{"compound": "Na2CaAl2SiO4(PO4)2", "space_group": "#9", "method": "DFT-r2SCAN", "calculated density [g/cm³]": 3.10, "signed distance to the hull of all other phases (positive above) [meV per atom]": 51, "cohesive energy [eV/atom]": 5.71}
{"compound": "BiAsO3", "space_group": "#13", "system": "(1 0 2) face", "method": "DFT-r2SCAN", "surface energy γ [J/m2]": 0.10}
{"compound": "Rb2WS4", "space_group": "#12", "system": "(1 0 0) face, against: water", "method": "band alignment (HSE06, as a correction to r²SCAN+rVV10)", "HER driving force of conduction-band electrons at pH 7 from HSE06 [eV]": 1.51, "HSE06 driving force for water oxidation at pH 7 [eV]": -0.02, "lesser of the available HER and OER overpotentials in neutral water at the HSE06 level [eV]": -0.02}
{"compound": "Hf3N4", "space_group": "#13", "system": "(1 2 1) face", "method": "DFT-r2SCAN", "ionization potential (IP) [eV]": 4.38}
{"compound": "NaLiSrZnAs2", "space_group": "#156", "method": "r²SCAN+rVV10", "calculated density [g/cm³]": 4.48, "signed distance to the hull of all other phases (positive above) [meV per atom]": 0, "cohesive energy [eV/atom]": 2.96}
{"compound": "K4Sr4BiV3O16", "space_group": "#1", "method": "r²SCAN+U", "magnetic moment per atom [Bohr magnetons per atom]": 0.00}
{"compound": "KLa5Th2O2", "space_group": "#12", "method": "r²SCAN+rVV10", "E_form [eV/atom]": -1.07}
{"compound": "Th3Sb2Te", "space_group": "#71", "method": "RPBE", "RPBE ΔE_ads(*H) [eV]": 0.03}
{"compound": "Cu3Al2IrO6", "space_group": "#12", "method": "r²SCAN+U", "magnetic moment per atom [Bohr magnetons per atom]": 0.00}
{"compound": "YAuO2", "space_group": "#194", "method": "DFT-r2SCAN", "calculated density [g/cm³]": 8.00, "cohesive energy [eV/atom]": 5.75}
{"compound": "Ti2Co3Si", "space_group": "#194", "system": "(11-22) face", "method": "DFT-r2SCAN", "vacuum work function [eV]": 4.32}
{"compound": "ordered HfCoSb0.5As0.5", "space_group": "#122", "system": "Fe-on-Co substitution (Fe_Co)", "method": "r²SCAN, against HSE06's band edges", "donor depth below Ec [eV]": 1.08, "acceptor transition level relative to the valence band maximum [eV]": 0.54, "ionization energy of the deepest defect level, measured from the nearer band edge [eV]": 0.54, "photon energy at the acceptor emission maximum [eV]": 0.92, "classical capture barrier height in the configuration coordinate diagram [eV]": 1.62}
{"compound": "Ti2PSe2", "space_group": "#194", "method": "DFT-r2SCAN", "magnetic moment per atom [Bohr magnetons per atom]": 0.00}
{"compound": "CsPt5IrTe2S10", "space_group": "#10", "method": "r²SCAN+rVV10, with faces that a learned potential relaxed and DFT didn't", "E_form of a 5 nm particle from MLFF-relaxed slabs not re-relaxed in DFT [eV/atom]": -0.406}
{"compound": "ordered ScAs0.5P0.5", "space_group": "#227", "system": "(1 0 0) face", "method": "BEEF-vdW, on RPBE's structures", "BEEF-vdW oxygen adsorption energy E_ads [eV]": -0.12}
{"compound": "NiAu2O2", "space_group": "#166", "method": "DFT-r2SCAN", "E_form [eV/atom]": -0.57}